Computed values

monoclinic La3Zn4Si2 [C2/m, No. 12] was studied in r2SCAN, where its reflectance (450 nm) equals 42 %, its reflectance (550 nm) equals 49 %, its reflectance (633 nm) equals 51 % and its reflectance (650 nm) equals 51 %.